Simulation summary

A substitutional Ga impurity at the Sn site (next to 2 S and 4 Se) in HfSnSSe3 (space group P2/m, #10) (1 in 4) was studied in LDA (remark: doubtful: it includes the strain energy of another functional's geometry), where its substitutional energy equals 0.2 eV. Within PBEsol, the (001) surface of CeSI (space group Pbca, #61) (7.4 Å film) is found to have a mean nearest-neighbour (NN) spacing of 2.789 Å, a film thickness measured between the outermost atomic centers of 7.058 Å and a minimum nearest-neighbour distance of 2.561 Å. Within PBEsol, La2YRhPd2Sn3 (space group Amm2, #38) is found to have a volume per atom of 22 A^3/atom. A two-dimensional (2D) nanosheet of PtTe2 (space group P63mc, #186) (4 layers) was studied in r2SCAN+D3(BJ), where its density of states within about 0.2 eV of the Fermi energy equals 0.270 states/eV per atom. Within N12, the (001) surface of Ca2NF (space group Fd-3m, #227) (7.4 Å film) is found to have an electron affinity χ of 1.3 eV. Fe3Ni (space group Fm-3m) was studied in MACE-MPA-0 (machine-learned potential), where its volume per atom equals 12 A^3/atom. Within PET-OMat-S (machine-learned potential), a neutral Au antisite on the In site in HfAu6In (space group C2/m, #12) (32-atom cell, from the pure elements) is found to have a formation enthalpy of 0.4 eV. Within r2SCAN, a neutral H interstitial in LiBa4Ta3O12 (space group Im-3m) (40-atom cell, from the pure elements) is found to have a formation enthalpy of 1.5 eV. The (110) surface of CdSnO2 (space group P21/m) (8.3 Å film) was studied in PBEsol, where its computed band gap equals 1.2 eV. Ti substituting for Zr (7-fold site) in Zr5Te4 (space group I4/m) (1 in 15) was studied in PBEsol, where its substitutional energy equals 0.5 eV. A neutral H interstitial in CaAu2 (space group Imma) (24-atom cell) was studied in PBEsol, where its density of states within about 0.4 eV of the Fermi energy equals 0.333 states/eV per atom. CmCdO2 (space group P4/mmm, #123) was studied in TM, where its net magnetic moment μ equals 1.7 Bohr magnetons per atom. A two-dimensional (2D) nanosheet of SbSe2 (space group C2/m, #12) (1 layer) was studied in LDA, where its electron affinity χ equals 4.1 eV. Within MS1, the (110) surface of full-Heusler NbNi2Ga (8.4 Å film) is found to have a density of states within about 0.2 eV of the Fermi energy of 0.707 states/eV per atom. Within PBEsol, the (11-20) surface of BaSrPdGa (space group R3m, #160) (6.7 Å film) is found to have a vacuum work function of 2.8 eV. CrPd2Au6 (space group C2/m, #12) was studied in PET-OMat-S (machine-learned potential) (remark: not the ground state), where its volume per atom equals 17 A^3/atom.